Simulation summary

When ZnV<sub>5</sub> in Cmmm is calculated with r2SCAN, the unscreened Drude plasma frequency ħω_p is 5.24 eV, the lowest principal unscreened plasma frequency is 3.12 eV, the lowest plasmon frequency is 11.86 eV, the opaque-surface solar absorptance α<sub>sol</sub> is 37 %, the visible light transmittance of a 10 nm film is 22 % and the bandwidth of hyperbolic dispersion is 0.00 eV.
When CeTlI<sub>4</sub> in C2/m is calculated with r²SCAN+rVV10, the electron effective mass m* (in-plane) is 16 mₑ, the DOS effective mass m<sub>d</sub>* of the conduction band is 17 mₑ, the conduction band effective density of states N<sub>c</sub> at 300 K is 1.8e+21 cm⁻³, the spacing of the two lowest conduction bands in the spin channel of the CBM is 0.01 eV, the ΔE from CBM to opposite-spin CBM is 0.81 eV and the m<sub>dh</sub>* is 20 mₑ.
We ran r2SCAN on Ru<sub>3</sub>FeSc<sub>2</sub> in R-3m and found that its total magnetic moment per atom is 0.35 μ_B/atom.
We ran r2SCAN on K2(H2O2)(C2O4) in C2/c and found that its E<sub>form</sub> is -1.31 eV per atom.
When PuRb<sub>2</sub>O<sub>2</sub>Br<sub>4</sub> in C2/m is calculated with r²SCAN+U, the magnitude of the Pu spin magnetic moment with spin-orbit coupling is 1.51 Bohr magnetons and the total spin moment M<sub>spin</sub> with spin–orbit coupling (SOC) is 1.89 μB per formula unit.
We ran r²SCAN+U on Li4MnHfO6 in C2 and found that its calculated smallest direct band-gap energy E<sub>g</sub>,dir is 3.09 eV and its calculated E<sub>g</sub> (with SOC) is 2.86 eV.
We ran r2SCAN on Sr<sub>2</sub>P<sub>2</sub>TeO<sub>9</sub> in P-1 and found that its E(VB) − E(VB−1) is 0.11 eV.
When Cr<sub>2</sub>CaO<sub>6</sub> in C2/m is calculated with r²SCAN+U, the total magnetic moment per atom is 0.00 μ_B/atom.